Calculated properties

freestanding (100)-oriented film of rocksalt MgO (Fm-3m, 7 cation layers thick), 3×3 cell, bare, 1 Ba_Mg per 79 Å² cell, dopants in the outermost cation layer | LDA on r²SCAN+rVV10 geometries (remark: not checked against measurements) | solution energy (taking up rock-salt BaO and giving off rock-salt MgO): -0.232 eV per Ba | vacuum-level offset of the doped film minus that of the undoped film (dopant-side face relative to the opposite face): -1.31 eV